Calculated properties

With r2SCAN, we obtain for Sn₂Zn₂As₃N [#5] (T/K = 300) a size of cubic forces relative to harmonic forces in per cent for classical thermal motion of 18, a percent of heat-carrying phonon scattering due to four-phonon processes of 7 and a coherence contribution to lattice thermal conductivity in percent of 1.